With r2SCAN+rVV10, we obtain for BaTh2P3 in P-3m1 a formation energy of -1.6 eV/atom.